Within rev-vdW-DF2//r²SCAN+rVV10, the reaction O-[C8H11O2Si]* + HfCl4 → O-HfCl3* + [C8H11O2Si]Cl at a full inhibitor layer of trimethoxy(phenyl)silane (bound by SiPh(OMe)3 + H* → SiC8H11O2* + CH4O; 2.1 per nm²), less one molecule per cell, on a-SiO2 (4.1 OH/nm²) (1.45 nm² supercell) (remark: not checked against measurements; one patch of a glass that a learned potential made; the reference layer relaxed to a lower form; the slab has a lower form) is found to have a transition-state energy (relative to the separated reactants) of 1.05 eV, an activation barrier (from the adsorbed state) of 2.19 eV, a reaction energy (from the separated reactants to the adsorbed products) of 0.16 eV and a reaction energy (from the separated reactants to the separated products) of 1.11 eV.